DFT results

crystal  space group  system  theory  remark  change in the relaxed work of separation per Ir atom (its segregation energy from the crystal to the new surface, negative if it embrittles) [eV]  relative change in the relaxed work of separation (from the pure crystal's) [%]
cubic copper  Fm3̄m, no. 225  cleavage through a sheet of Ir on Cu sites in the (111) plane, Ir coverage 4.52 atoms nm⁻² or 1 per 4 primitive 1×1 cells, no net cell charge, cleavage through a 2.06 Å interlayer gap  PBEsol on rescaled r2SCAN geometries  the same calculation in r2SCAN missed its lab check  0.32  7.0